Computed values

DD-PBE0 predicts that a doubly H-occupied O vacancy in a-InGaZnO$_4$ (quench rate 270×10¹² K/s) (remark: a learned potential made the glass; not checked against measurements) has a lowest single-hop barrier, standard deviation over sites (q = 0, H moves among the metals) of 0.66 eV and a standard deviation over sites of the lowest single-jump migration barrier (two metal–H to one metal–H plus OH, charge 0) of 0.39 eV.